First-principles data

crystal & case & functional & remark & oxygen-17 hyperfine interaction tensor eigenvalue closest to zero [MHz] & intermediate-magnitude principal value of the ¹⁷O hyperfine tensor [MHz] & largest-magnitude principal value of the ¹⁷O hyperfine tensor [MHz] & core-polarization contribution to the ¹⁷O isotropic hyperfine coupling constant [MHz] \\
\hline
m-hafnium oxide & Cu interstitial, charge 0, spin 1/2, about C1 symmetry, nucleus: O with 4 Hf at 2.09 to 2.30 Å and 1 Cu at 2.20 Å, 2.2 Å from the atom with the most spin & DFT-HSE06 & this charge is never the stable one & -41.9 & -42.0 & -73.3 & 7.79 \\